First-principles data

* gas-phase ion-pair formation e⁻ + GaMe2(CH2SiMe3) → GaMe(CH2SiMe3)⁺ + CH3⁻ + e⁻: ωB97M-V//ωB97X-D3(BJ) (remark: not checked against measurements) thermochemical threshold energy at 0 K 8.78 eV
* gas-phase dissociative electron attachment e⁻ + Ru(allyl)(cod) → Ru(cod)⁻ + allyl, cod: 1,5-cyclooctadiene: ωB97M-V//ωB97X-D3(BJ) (remark: not checked against measurements) thermochemical threshold energy at 0 K 2.79 eV
* dissociative electron capture by Ni(CO)(PF3) in the gas phase giving Ni(CO) + PF3⁻: r²SCAN-D4//ωB97X-D3(BJ) (remark: not checked against measurements) thermochemical threshold energy at 0 K 2.08 eV
* ion-pair production in the gas phase (e + MoOCl4 → MoOCl3⁺ + Cl⁻ + e): r²SCAN-D4//ωB97X-D3(BJ) (remark: not checked against measurements) thermochemical threshold energy at 0 K 7.19 eV
* electron-impact cracking of CCl3I gas to CCl2I⁺ + Cl + 2e⁻: PBE0-D3(BJ)//ωB97X-D3(BJ) thermochemical threshold energy at 0 K 10.59 eV
* the gas-phase dissociative ionization e⁻ + HfCl3(NEtMe) → HfCl3 + NEtMe⁺ (rearranged) + 2 e⁻: B2GP-PLYP-D3(BJ)//ωB97X-D3(BJ) (remark: not checked against measurements) thermochemical threshold energy at 0 K 9.53 eV
* the gas-phase dissociative ionization e⁻ + HfMeF → HfMe⁺ + F + 2 e⁻: ωB97M-V//ωB97X-D3(BJ) (remark: not checked against measurements; the spin-orbit correction may lower a closed shell slightly too much; spin-contaminated) thermochemical threshold energy at 0 K 13.18 eV
* gas-phase dissociative ionization e⁻ + ZnCl(dmp) → ZnCl⁺ + dmp + 2 e⁻, dmp: 3-dimethylaminopropyl: B2GP-PLYP-D3(BJ)//ωB97X-D3(BJ) (remark: not checked against measurements) thermochemical threshold energy at 0 K 12.50 eV